Computed values

DFT (PBEsol) run on CoAl7 in P-6m2, hexagonal, neutral aluminum-site vacancy (site 1 of 4), 32-atom supercell finished: N(E) within ~0.4 eV of EF = 0.527 states/eV per atom, spin polarisation near the Fermi level = -8.97 %, maximum local spin moment = 0.730 μB
DFT (PBE) run on Cd3Pr in Fm-3m, cubic (remark: not the ground state) finished: computed VBM–CBM gap = 0.00 eV